When the reaction [C2F3O2]* + Mo(CO)6 → [C2F3O2]Mo(CO)5* + CO at a full inhibitor layer of CF3COOH (bound by CF3COOH + OH* → C2O2F3* + H2O; 3.4 per nm²) on a-SiO₂ (4.1 OH/nm²) (1.45 nm² cell, gas at 10 Pa) is calculated with transition-state theory on ωB97M-V//r²SCAN+rVV10 (remark: not checked against measurements; one patch of a glass that a learned potential made; the slab has a lower form; with estimated vibrations), the Ea for desorption of the gaseous product (Arrhenius, 250 °C) is 0.05 eV and the log10 of the desorption rate constant of the gaseous product in s⁻¹ at 250 °C is 13.0.